| Compound | Symmetry | System | Method | Longest center-to-vertex distance in the Ge coordination polyhedron [Å] | Volume change [%] |
|---|---|---|---|---|---|
| GeSn₄C | Cm | under an applied pressure of 3 GPa | r²SCAN | 1.967 | -4.310 |